{"compound": "CoPdPt2Ni4Ge2Si2", "space_group": "I4mm", "method": "HSE06", "electronic DOS in a window of about ±0.4 eV centered on the Fermi energy [states/eV per atom]": 0.212, "polycrystalline shear modulus in the Voigt-Reuss-Hill approximation [GPa]": 73.79, "VRH-averaged elastic modulus E [GPa]": 198.2, "maximum phonon frequency at Γ (simulation cell) [cm-1]": 416.4, "energy of mixing ΔE_mix (reference states: PdPtNi₂GeSi and CoPtNi₂GeSi, both in space group P4mm) [meV/atom]": -10.61, "ν_VRH": 0.343}
{"compound": "Cs3Bi3SeS5", "space_group": "Cm", "method": "OFR2", "average electron effective mass [m_e]": 0.23}